Computed values

Q: What does r2SCAN+rVV10 give for a surface Rh atom (bonded to 9 Rh, and to C of the adsorbate; 0.1 Å above the adsorbate-free surface's top heavy atom; one of 2 alike) beside reacted Cr(CO)6 (split into C4CrO4 (on Rh) and 2 × CO (on Rh)) on adsorbate-free Rh(111) (coverage 1.01 × 10¹⁴ cm⁻²) (remark: other products may be lower)?
A: The lower end of the Rh–Rh bond-length range is 2.66 Å, the length of the longest rhodium–rhodium bond is 2.72 Å and the r(Rh_surf–C_ads) is 2.06 Å.